CoSi2(111) without adsorbates, its outer trilayer consisting of one Co plane between two Si planes, surface Co atom (bonded to 7 Si, and to Si of the adsorbate; 0.5 Å below the adsorbate-free surface's top heavy atom) beside reacted SiH4 (split into SiH3 (on Co) and H (on Co and Si)), at a coverage of 0.91/nm²
functional: RPBE ΔSCF on r2SCAN+rVV10 geometries
remark: its lab check passed, but had no case like this; its calibration, in a metal, may not carry over; other products may be lower
core-level Co 2p3/2 binding energy (from the Fermi level, calibrated to one measured line): 778.58 eV

bare Co(0001) surface, surface Co atom (bonded to H and 9 Co; level with the adsorbate-free surface's top heavy atom; one of 4 alike) beside reacted CoCp2 (split into C10H8Co (on Co) and 2 × H (on Co)), at a coverage of 1.19/nm²
functional: RPBE ΔSCF on r2SCAN+rVV10 geometries
remark: its lab check passed, but had no case like this; its calibration, in a metal, may not carry over; other products may be lower; about the mean of a spin-split line
core-level Co 2p3/2 binding energy (from the Fermi level, calibrated to one measured line): 778.16 eV